Simulation summary

According to LAK ΔSCF on r2SCAN geometries, a Hf atom (bonded to 6 O at 1.96 to 2.61 Å; 2.8 Å from the defect's centre; 2.8 Å into the monoclinic HfO2(010) from the electrode's outer plane) at an O vacancy (3.9 Å into the monoclinic HfO2(010) from the electrode's outer plane) in a stack of m-HfO2(010) between two W(110) contacts (5.6 extra O/nm²) (remark: atoms' shifts narrowly missed their lab check; one small model of the interface; includes a wider rearrangement of the stack; without the defect, a final state screened by an electron from the metal, up to 1 eV under the poorly screened one; a final state screened by an electron from the metal, up to 1 eV under the poorly screened one; the frozen core made Hf's shifts 21% too large in test molecules) has a core-level Hf 4f binding-energy shift (relative to the same atom without the defect) of -1.11 eV. According to HSE06 ΔSCF on r2SCAN geometries, the Hf-vacancy pair (Hf_{Si}–V_{N}) in beta-Si3N4 (space group P63/m) (charge +3, on the N site with 3 Si at 1.73 Å, atom: Hf with 6 N at 1.98 to 2.94 Å, part of the defect) (remark: such values missed their lab check, which had only other elements; the frozen core may make Hf's shifts 10 to 20% too large) has a core-level Hf 4f binding-energy shift (relative to Hf on Si's site at charge 0) of 2.98 eV. At the PBEsol ΔSCF on r2SCAN geometries level, the Nb-vacancy pair (Nb_{Hf}–V_{O}) in monoclinic HfO2 (charge +1, on the O site with 4 Hf at 2.14 to 2.25 Å, atom: Hf with 6 O at 2.04 to 2.20 Å, 2.2 Å from the defect) (remark: such values missed their lab check, which had only other elements; the frozen core may make Hf's shifts 10 to 20% too large) shows a core-level Hf 4f binding-energy shift (relative to the perfect crystal) of -0.18 eV. At the r2SCAN ΔSCF level, the Hf-vacancy pair (Hf_{La}–V_{La}) in hexagonal La2O3 (space group P-3m1) (charge 0, on the O site with 4 La at 2.37 to 2.45 Å, atom: Hf with 6 O at 2.04 to 2.23 Å, part of the defect) (remark: such values missed their lab check, which had only other elements; the frozen core may make Hf's shifts 10 to 20% too large) shows a core-level Hf 4f binding-energy shift (relative to Hf on La's site at charge +1) of -0.15 eV, an initial-state part of the Hf 4f shift (relative to Hf on La's site at charge +1) of -0.15 eV and a final-state (screening) part of the Hf 4f shift (relative to Hf on La's site at charge +1) of 0.00 eV. At the r2SCAN ΔSCF on HSE06 geometries level, a Hf atom (bonded to 7 O at 1.99 to 2.50 Å; 2.9 Å from the defect's centre; 1.0 Å into the amorphous HfO2 from the interface) at interstitial H (charge +1; 0.6 Å into the amorphous HfO2 from the interface) in a stack of amorphous Al2O3 with an amorphous HfO2 overlayer (remark: atoms' shifts narrowly missed their lab check; one small model of the interface; includes a wider rearrangement of the stack; the frozen core made Hf's shifts 21% too large in test molecules) shows a core-level Hf 4f binding-energy shift (relative to the mean line inside the amorphous HfO2 without the defect) of 0.65 eV. According to r2SCAN ΔSCF on HSE06+D3(BJ) geometries, a Hf atom (bonded to 7 O at 2.02 to 2.29 Å; 2.1 Å from the defect's centre; 2.3 Å into the amorphous HfO2 from the interface) at an O dangling bond (backed by one Hf) (charge +1; 0.3 Å into the amorphous HfO2 from the interface) in a stack of amorphous HfO2/monolayer WSe2 stack (remark: atoms' shifts narrowly missed their lab check; one small model of the interface; includes a wider rearrangement of the stack; atoms move off their sites; the frozen core made Hf's shifts 21% too large in test molecules) has a core-level Hf 4f binding-energy shift (relative to the mean line inside the amorphous HfO2 without the defect) of 0.57 eV. At the HSE06 ΔSCF on HSE06+D3(BJ) geometries level, a Hf atom (bonded to 5 O at 1.94 to 2.55 Å and 1 S at 2.92 Å; 2.0 Å from the defect's centre; 1.4 Å into the amorphous HfO2 from the interface) at an O dangling bond (backed by two Hf) (charge -1; 1.2 Å into the amorphous HfO2 from the interface) in a stack of amorphous HfO2/monolayer MoS2 stack (remark: atoms' shifts narrowly missed their lab check; one small model of the interface; the frozen core made Hf's shifts 21% too large in test molecules) shows a core-level Hf 4f binding-energy shift (relative to the same atom without the defect) of -0.72 eV. According to HSE06 ΔSCF, a Hf atom (bonded to 4 O at 1.95 to 2.09 Å and 2 F at 2.11 to 2.24 Å; bonded to the added F; 0.6 Å into the amorphous HfO2 from the interface) at an O vacancy with added 2 F (charge 0; 0.8 Å into the amorphous HfO2 from the interface) in a stack of amorphous HfO2 on amorphous SiO2 (remark: atoms' shifts narrowly missed their lab check; one small model of the interface; includes a wider rearrangement of the stack; the frozen core made Hf's shifts 21% too large in test molecules) has a core-level Hf 4f binding-energy shift (relative to the same atom without the defect) of 0.65 eV. According to HSE06 ΔSCF on r2SCAN geometries, the Hf-Sc pair (Hf_{Al}–Sc_{Al}) in AlN (charge +1, atom: Hf with 4 N at 2.01 to 2.04 Å, part of the defect) (remark: such values missed their lab check, which had only other elements; the frozen core may make Hf's shifts 10 to 20% too large) has a core-level Hf 4f binding-energy shift (relative to Hf on Al's site at charge +1) of -0.10 eV. At the r2SCAN ΔSCF on HSE06 geometries level, a Hf atom (bonded to 1 H at 1.82 Å and 5 O at 1.95 to 2.69 Å; bonded to the added H; 2.6 Å into the amorphous Hf0.5Zr0.5O2 from the SiO2/Hf0.5Zr0.5O2 interface nearest the channel's lower face) at interstitial H (charge -1; 1.6 Å into the amorphous Hf0.5Zr0.5O2 from the SiO2/Hf0.5Zr0.5O2 interface nearest the channel's lower face) in a stack of Hf0.5Zr0.5O2 on Si(001) with an interfacial SiO2 layer (remark: atoms' shifts narrowly missed their lab check; one small model of the interface; includes a wider rearrangement of the stack; without the defect, a final state kept from drawing electrons into an empty level; a final state kept from drawing electrons into an empty level; the frozen core made Hf's shifts 21% too large in test molecules) shows a core-level Hf 4f binding-energy shift (relative to the same atom without the defect) of -0.63 eV. At the r2SCAN ΔSCF level, a Hf atom (bonded to 6 O at 2.04 to 2.37 Å and 1 N at 2.63 Å; 2.3 Å from the defect's centre; 2.7 Å into the monoclinic HfO2(010) from the electrode's outer plane) at an O vacancy (2.2 Å into the monoclinic HfO2(010) from the electrode's outer plane) in a stack of TiN(001)/monoclinic HfO2(010)/TiN(001) capacitor (remark: atoms' shifts narrowly missed their lab check; one small model of the interface; the stack has a lower, rebuilt form; without the defect, a final state screened by an electron from the metal, up to 1 eV under the poorly screened one; a final state screened by an electron from the metal, up to 1 eV under the poorly screened one; the frozen core made Hf's shifts 21% too large in test molecules) shows a core-level Hf 4f binding-energy shift (relative to the same atom without the defect) of -0.45 eV. At the r2SCAN ΔSCF on HSE06 geometries level, a Hf atom (bonded to 1 H at 2.02 Å and 7 O at 2.07 to 2.29 Å; bonded to the added H; 3.7 Å into the orthorhombic Hf0.5Zr0.5O2 from the interface) at interstitial H (charge -1; 4.2 Å into the orthorhombic Hf0.5Zr0.5O2 from the interface) in a stack of amorphous SiO2 with an orthorhombic Hf0.5Zr0.5O2(100) overlayer (remark: atoms' shifts narrowly missed their lab check; one small model of the interface; the alloy is an ordered stand-in; the frozen core made Hf's shifts 21% too large in test molecules) shows a core-level Hf 4f binding-energy shift (relative to the same atom without the defect) of -0.29 eV. According to PBEsol ΔSCF on HSE06+D3(BJ) geometries, a Hf atom (bonded to 5 O at 1.90 to 2.12 Å; 2.2 Å from the defect's centre; 5.2 Å into the amorphous HfO2 from the interface) at an O vacancy (charge +2; 3.2 Å into the amorphous HfO2 from the interface) in a stack of amorphous HfO2/monolayer WS2 stack (remark: atoms' shifts narrowly missed their lab check; one small model of the interface; the frozen core made Hf's shifts 21% too large in test molecules) has a core-level Hf 4f binding-energy shift (relative to the same atom without the defect) of 0.70 eV, an initial-state part of the Hf 4f shift (relative to the same atom without the defect) of 0.75 eV and a final-state (screening) part of the Hf 4f shift (relative to the same atom without the defect) of -0.05 eV. At the HSE06 ΔSCF level, a Hf atom (bonded to 6 O at 1.98 to 2.37 Å; 5.6 Å from the defect's centre; 1.3 Å into the amorphous HfO2 from the interface) at an O vacancy with added H (charge +3; 4.2 Å into the amorphous InGa3Zn2O8 from the interface) in a stack of amorphous InGa3Zn2O8 with an amorphous HfO2 overlayer (remark: atoms' shifts narrowly missed their lab check; one small model of the interface; includes a wider rearrangement of the stack; atoms move off their sites; the passivant doesn't stay bonded at the defect; the frozen core made Hf's shifts 21% too large in test molecules) shows a core-level Hf 4f binding-energy shift (relative to the mean line inside the amorphous HfO2 without the defect) of 0.42 eV. According to PBEsol ΔSCF on HSE06 geometries, a Hf atom (bonded to 6 O at 1.94 to 2.22 Å; 2.4 Å from the defect's centre; 0.7 Å into the amorphous HfO2 from the interface) at an O vacancy (charge +2; 1.3 Å into the amorphous In2O3 from the interface) in a stack of amorphous In2O3 with an amorphous HfO2 overlayer (remark: atoms' shifts narrowly missed their lab check; one small model of the interface; includes a wider rearrangement of the stack; the frozen core made Hf's shifts 21% too large in test molecules) has a core-level Hf 4f binding-energy shift (relative to the mean line inside the amorphous HfO2 without the defect) of -0.23 eV, an initial-state part of the Hf 4f shift (relative to the mean line inside the amorphous HfO2 without the defect) of -0.23 eV and a final-state (screening) part of the Hf 4f shift (relative to the mean line inside the amorphous HfO2 without the defect) of 0.00 eV. According to HSE06 ΔSCF, a Hf atom (bonded to 5 O at 1.89 to 2.19 Å; 2.8 Å into the amorphous HfO2 from the SiO2/HfO2 interface nearest the channel's lower face) in a stack of HfO2/SiO2 on Si0.75Ge0.25(001) strained to Si (remark: atoms' shifts narrowly missed their lab check; one small model of the interface; the alloy is an ordered stand-in; a final state kept from drawing electrons into an empty level; the frozen core made Hf's shifts 21% too large in test molecules) has a core-level Hf 4f binding-energy shift (relative to the mean line inside the amorphous HfO2) of -0.06 eV. At the PBEsol ΔSCF on r2SCAN geometries level, a Hf atom (bonded to 5 O at 2.01 to 2.20 Å and 1 Ti at 3.43 Å; 2.5 Å from the defect's centre; 2.8 Å into the orthorhombic Hf0.5Zr0.5O2 from the electrode's outer plane that the polarization points away from) at an O vacancy (1.4 Å outside the electrode's outer plane that the polarization points away from) in a stack of TiN(111)/Hf0.5Zr0.5O2/TiN(111) heterostructure with an orthorhombic Hf0.5Zr0.5O2 layer (remark: atoms' shifts narrowly missed their lab check; one small model of the interface; the stack's own moments are left out; without the defect, a final state screened by an electron from the metal, up to 1 eV under the poorly screened one; a final state screened by an electron from the metal, up to 1 eV under the poorly screened one; the frozen core made Hf's shifts 21% too large in test molecules) shows a core-level Hf 4f binding-energy shift (relative to the same atom without the defect) of -0.30 eV, an initial-state part of the Hf 4f shift (relative to the same atom without the defect) of -0.26 eV and a final-state (screening) part of the Hf 4f shift (relative to the same atom without the defect) of -0.04 eV. At the PBEsol ΔSCF on r2SCAN geometries level, the Ca-Hf pair (Ca_{Al}–Hf_{Al}) in α-Al2O3 (space group R-3c) (charge -2, atom: Hf with 6 O at 2.03 to 2.20 Å and 1 Al at 2.57 Å, part of the defect) (remark: such values missed their lab check, which had only other elements; the frozen core may make Hf's shifts 10 to 20% too large) shows a core-level Hf 4f binding-energy shift (relative to Hf on Al's site at charge +1) of -3.51 eV. At the HSE06 ΔSCF level, a Hf atom (bonded to 5 O at 1.90 to 2.23 Å and 1 Ga at 2.96 Å; 1.9 Å from the defect's centre; 1.9 Å into the amorphous HfO2 from the interface at the Ga face (0001) of GaN) at an O vacancy (charge 0; 2.5 Å into the amorphous HfO2 from the interface at the Ga face (0001) of GaN) in a stack of HfO2/GaN(0001) stack (remark: atoms' shifts narrowly missed their lab check; one small model of the interface; atoms move off their sites; the frozen core made Hf's shifts 21% too large in test molecules) shows a core-level Hf 4f binding-energy shift (relative to the same atom without the defect) of -0.36 eV.